Simulation summary

Q: What does r2SCAN with HSE06 band edges give for a N dopant on an O site in calcite-type zinc(II) carbonate (at the allowed chemical potentials that minimize its formation energy)?
A: The formation energy with Fermi level at valence band top (charge +1) is 2.28 eV, the formation energy with Fermi level at valence band top (charge 0) is 2.77 eV and the formation energy with Fermi level at valence band top (charge -1) is 5.25 eV.

Task: estimate the r2SCAN with HSE06 band edges result for the La self-interstitial in monoclinic lanthanum dititanate (at the allowed chemical potentials that minimize its formation energy) (remark: further charges may be stable).
Answer: formation energy with Fermi level at valence band top (charge +3) -7.92 eV and formation energy with Fermi level at valence band top (charge +2) -4.12 eV

Task: estimate the r2SCAN with HSE06 band edges result for Ga vacancy in Ga27As26N (P1) (site 1a at 0.52 0.04 0.84, in the growth that favours it most).
Answer: formation energy with Fermi level at valence band top (charge +1) 2.99 eV, formation energy with Fermi level at valence band top (charge 0) 3.81 eV, formation energy with Fermi level at valence band top (charge -1) 4.11 eV, formation energy with Fermi level at valence band top (charge -2) 4.41 eV and formation energy with Fermi level at valence band top (charge -3) 4.90 eV

Q: What does r2SCAN+rVV10 with HSE06 band edges give for substitutional S in trigonal elemental selenium (at the allowed chemical potentials that minimize its formation energy)?
A: The formation energy with Fermi level at valence band top (charge 0) is 0.14 eV, the formation energy with Fermi level at valence band top (charge -1) is 2.04 eV and the formation energy with Fermi level at valence band top (charge -2) is 3.12 eV.